Calculated properties

Formula; System; Functional; Shortest adsorbate-to-substrate C–Ru bond distance [Å]; r_max(C–C), adsorbate-internal bonds [Å]
flake-C10 adsorbed on Ru(10-15); flake-C10: two fused rings of six bare carbon atoms; rev-vdW-DF2; 2.04; 1.51